Calculated properties

rVV10 predicts that Al2Ca2Se5 [P-3m1] (under biaxial strain of +1.5% in the (0001) plane, other dimensions fixed) has an energy relative to the unstrained structure of 3.727 meV per atom and a direction-averaged in-plane stress σ_ip (positive for tension) of 1.452 GPa. PET-OMat-S (machine-learned potential) predicts that AgAuCu2Sn2 [I4mm] (applied [110]–[001] shear of +1.8%) has an energy relative to the unstrained structure of 0.561 meV per atom and a shearing stress (τ) of 0.443 GPa.